Simulation summary

formula & case & functional & remark & number of free carriers per dopant in the host's bands \\
\hline
Mo-doped β-Ga$_{2}$O$_{3}$ (C2/m, 8.33% of Ga sites substituted, 3.2×10²¹ cm⁻³) & periodic supercell, dopant charge state q = 0, site next to 6 O, undoped r2SCAN cell parameters, SOC not included & TASK on r2SCAN geometries & not checked against measurements; one dopant per cell can't show mixed charge states & 0.00 \\
ZnO (space group P63mc) doped with 1.2×10²¹ cm⁻³ Be (2.78% of the Zn sublattice) & periodic charge-neutral doping, pristine r2SCAN lattice constants, SOC not included & TASK on r2SCAN geometries & not checked against measurements & 0.00 \\